r²SCAN run on CrFeCoSn (#216) (remark: doubtful: the cells may be in different spin or electronic states, so their differences needn't come from the stated change) finished: total magnetic moment per atom = 0.61 Bohr magnetons per atom
TM run on TiNi3 (#221), at the lattice parameters of TiIr3 finished: largest single-site spin moment (m_max) = 0.000 Bohr magnetons
r²SCAN run on Ra2YBiO6 (#12) (remark: doubtful) finished: heat of formation = -2.62 eV per atom
HSE run on MgSnAsSb (#160) (remark: doubtful: it includes the strain energy of another functional's geometry) finished: heat of formation = -0.31 eV per atom
PET-OMAD-S (machine-learned potential) run on Ga4In2N2SbAs3 (#1) finished: compression modulus = 76 GPa
DFT-LDA run on CdY2Ag (#225) finished: lowest ω_opt(Γ) (< 0 if imaginary) = 65.66 cm-1
HSE run on RbAg2YCl6 (#148) finished: effective mass of electrons = 0.49 m₀
r²SCAN run on Ga2AlPAs2 (#119), +1.6% equibiaxial strain in (001) finished: strain along the (001) plane normal = -1.431 %